Computed values

Crystal; Symmetry; Theory; Remark; Incompressibility [GPa]
BiPd8Sb3Sr4; Fmm2; PET-OMat-S (machine-learned potential); -; 45
Ta3Pt; Pm-3n; DFT-PBEsol; -; 244
Ca3Cu7MgZn; R3m; DFT-PBEsol; -; 75
Li3MnPt4Sn4; P-43m; SevenNet-l3i5 (machine-learned potential); not the ground state; 84